Computed values

crystal	space group	case	method	remark	result
CH3CO adsorbed on Al/Cu-terminated η2-CuAl(001) (axes b < c < a)	-	-	rev-vdW-DF2	this method missed its lab check	formation energy w.r.t. CH4(g) + H2O(g) + H2(g) 1.28 eV
MgZnSe2	P-4m2	Mn on Zn's site, an ordered alloy, with the pure elements as reservoirs	r²SCAN+rVV10 with HSE06 band edges	not checked against measurements	ΔH_f (E_F = E_VBM + E_g/2) -0.28 eV; equilibrium charge state for a mid-gap Fermi level 0.00 e
amorphous In-Ga-Zn-O (In:Ga:Zn = 1:4:1)	-	In atom (with a share of the trapped electrons; neighbours O at 2.16, 2.16 and 2.17 Å; nearest metal Zn at 2.63 Å; 4.05 Å from the defect) at an O vacancy holding one H (charge -1; as H on metal; the missing O was bonded to 1 In, 1 Ga and 1 Zn; nearest metals Ga at 1.7 Å, In at 2.0 Å, Zn at 2.2 Å, Ga at 3.2 Å and Ga at 3.7 Å)	HSE06 on r²SCAN geometries	such values missed their lab check, which had only other elements; a learned potential made the glass; metals trap two of the electrons, and in HSE06 such forms are almost never as stable as charge +1	C_Q (e²qQ/h) of ¹¹⁵In -315 MHz; quadrupole asymmetry parameter η 0.65
galena (PbS)	Fm-3m	Sn on S's site, with the pure elements as reservoirs	HSE06	not checked against measurements	formation energy at the VBM for charge state +4 1.75 eV
(101) surface of α-cristobalite SiO2 with 4.9 Q³ silanols/nm²	-	loss peak (mostly the bend of OH bonded to Hf and Si) in the infrared difference spectrum (after less before, reacting groups only, field normal to the surface, 20 cm-1 line width) of the step O-HfCl3* + MeOH → O-HfCl2(OMe)* + HCl (earlier: HfCl4 binds at O-H and loses Cl as HCl), 1.6 nm² cell	r²SCAN+rVV10	not checked against measurements; the product may have lower forms	lost infrared intensity, normalised to one cell and quoted for a single line of matching height 89 km/mol
hydrogen-occupied oxygen vacancy (one H) in a-In-Hf-Zn-O, metal atomic ratio In:Hf:Zn = 3:1:2	-	mean over sites	HSE06 + transition-state theory with r²SCAN prefactors	a learned potential made the glass; not checked against measurements	log10 of the rate in Hz at 100 °C for the lowest-barrier hop that takes H off a metal and into a hydroxyl, charge +1 -4.1; log10 of the rate in Hz at 250 °C for the lowest-barrier hop that takes H off a metal and into a hydroxyl, charge +1 0.9; log10 of the rate in Hz at 400 °C for the lowest-barrier hop that takes H off a metal and into a hydroxyl, charge +1 3.7
reaction AlH(N(CH3)3)* → Al(N(CH3)3)* + H* on Al-terminated D023-ZrAl3(110)	-	-	harmonic transition-state theory on r²SCAN+rVV10//rev-vdW-DF2	the same calculation in rev-vdW-DF2 missed its lab check on barriers	log10(k_1/s⁻¹), forward step, T = 200 °C 8.6; log10(k_1/s⁻¹), forward step, T = 300 °C 9.4; log10(k_1/s⁻¹), forward step, T = 400 °C 9.9; log10 k_b (s⁻¹ per site, unit coverages) at 300 °C 8.7
InGaZnO4 in a low-density amorphous state at 5.24 g/cm³	-	nearest metal to an H on metal at an O vacancy holding two H (charge 0)	r2SCAN	such values missed their lab check; a learned potential made the glass; most sites include a lasting rearrangement of the glass	absolute ⁶⁷Zn C_Q (mean of 6 sites where that metal is Zn) 24.6 MHz; smallest absolute ⁶⁷Zn quadrupole coupling constant C_Q among 6 sites occupied by Zn 15.3 MHz; upper end of the range of ⁶⁷Zn C_Q magnitudes across 6 sites occupied by zinc 34.1 MHz; 1σ spread in the magnitude of C_Q(⁶⁷Zn) across 6 Zn sites 7.8 MHz
Si0.5Ge0.5(100)-(2×1), with one H on each dimer atom, then modified (H replaced by Cl: 0.8 per nm²)	-	recoil ejection of SiCl from the surface, kick along the outward normal to the group SiCl as a whole, which has 3 Si-Ge bonds to the surface and whose Si lies 1.94 Å below the highest atom, 1.22 nm² cell at 0 K	r²SCAN molecular dynamics	not checked against measurements	estimated outward kinetic energy of the ejected SiCl after a recoil of 8.045 eV 0.17 eV; estimated outward kinetic energy of the ejected SiCl after a recoil of 8.487 eV 0.85 eV
clean GaN(10-10) surface	-	ordered monolayer of the amine C18H39N (R-NH2 → RNH2*, R = octadecyl), 3.04 molecules per nm², 1 per cell	rev-vdW-DF2	this kind of calculation missed its lab check; protons moved, so the layer isn't quite the equation's product	monolayer thickness d between the uppermost atoms of the uncoated substrate and of the molecules, neglecting H 13.9 angstrom
β-phase Si3N4 (0001) surface functionalized with OH at 6.0 groups/nm² and NH at 6.0 groups/nm²	-	etch step (*N)2(*NH)Si(OH) + HF(g) → (*N)2(*NH)SiF + H2O(g) (HF replacing OH), 1.50 nm² cell	r²SCAN+rVV10	not checked against measurements; the surface is metastable, as it has a lower form	adsorption energy ΔE_ads of the unreacted species (more negative = more strongly bound) -0.59 eV; reaction energy from separated reactants to separated products -0.32 eV
alpha-Al2O3	R-3c, No. 167	substitutional Ga on the Al site neighboring substitutional Zn on the Al site, charge +1, spin 1, about C1 symmetry, nucleus: Al with 6 O at 1.83 to 1.99 Å, 1.89 Å from the atom with the most spin	DD-PBE0 on HSE06 geometries	HSE06, which gave the structure, may spread the hole too far; the isotropic part lacks core polarization	a_iso(²⁷Al) -12.3 MHz; axial part b of the aluminum-27 hyperfine interaction (A∥ = A_iso + 2b) 0.64 MHz